{"formula": "monoclinic Ce6CO5", "sg": "C2/m, #12", "xc": "DFT (r2SCAN)", "volume [Å³/atom]": 16}
{"formula": "trigonal Ag2Sc2TiS6", "sg": "P-31m, #162", "xc": "DFT (r2SCAN)", "volume [Å³/atom]": 20}
{"formula": "cubic Ti3AuC", "sg": "Pm-3m, #221", "xc": "DFT (r2SCAN)", "volume [Å³/atom]": 14}
{"formula": "trigonal LiAgHfCl6", "sg": "P-31c, #163", "xc": "DFT (r2SCAN)", "volume [Å³/atom]": 24}